Formula	Symmetry	Case	Theory	Remark	Result
SrCuZn3	Cmcm	(100) surface plane, 12.0 Å film	r²SCAN	-	DOS within ~0.2 eV of EF 0.596 states/eV per atom
Sr2PtIn6	P-3m1	(10-10) surface plane, 11.4 Å film	HSEsol	doubtful	DOS within ~0.2 eV of EF 0.386 states/eV per atom
CaAg2In	Fm-3m	(110) surface plane, 7.3 Å film	r2SCAN+D3(BJ)-ATM	doubtful	DOS within ~0.2 eV of EF 0.406 states/eV per atom
Zr3RhCo2Ga3	-	(10-10)-oriented film, about 12 Å thick (on the ordered crystal's own axes)	GGA-PBEsol	-	DOS within ~0.2 eV of EF 0.724 states/eV per atom
Mg3RhCu2In3	-	(10-10)-oriented film, about 13 Å thick (on the ordered crystal's own axes), with Ga for the outermost In	HSE	doubtful	DOS within ~0.2 eV of EF 0.346 states/eV per atom
CaAu2In2	I4/mmm	(100) surface plane, 4.3 Å film	rMS-RPBEl	-	DOS within ~0.2 eV of EF 0.614 states/eV per atom
PdIn	C2/m	(100) surface plane, 6.6 Å film	GGA-PBEsol	doubtful	DOS within ~0.2 eV of EF 0.393 states/eV per atom
VPd	P4/mmm	(110) surface plane, 5.6 Å film	HSE	-	DOS within ~0.2 eV of EF 0.822 states/eV per atom
Mg3TiNi4	P4/mmm	(110) surface, 10.5 Å film	r²SCAN	-	DOS within ~0.2 eV of EF 0.653 states/eV per atom
TiAl3 (titanium trialuminide)	-	(111)-oriented film, about 9 Å thick, with Rh for the outermost Al	GGA-PBEsol	-	DOS within ~0.2 eV of EF 0.785 states/eV per atom
CaTaGe	P4/nmm	(101) surface plane, 3.6 Å film	GGA-PBEsol	-	DOS within ~0.2 eV of EF 0.993 states/eV per atom
MgZr5Zn4	P4/mmm	(101) surface plane, 13.0 Å film	GGA-PBEsol	-	DOS within ~0.2 eV of EF 0.833 states/eV per atom
CaScB4	P6/mmm	(11-20) surface plane, 9.5 Å film	LDA	-	DOS within ~0.2 eV of EF 0.254 states/eV per atom
RhNiCu2	R-3m	(11-20) surface plane, 6.4 Å film	HSE	-	DOS within ~0.2 eV of EF 0.242 states/eV per atom; DOS spin polarization near EF -15.72 %; largest local magnetic moment (spin contribution) 1.094 Bohr magnetons
GdMn2Si2	I4/mmm	-	PBEsol+SOC	-	DOS within ~0.2 eV of EF 0.544 states/eV per atom; largest local magnetic moment (spin contribution) 6.724 Bohr magnetons; maximum magnitude of the site-projected orbital moment 0.028 Bohr magnetons
Sc4Pt3Ga	R-3m	-	r²SCAN	-	DOS within ~0.2 eV of EF 0.518 states/eV per atom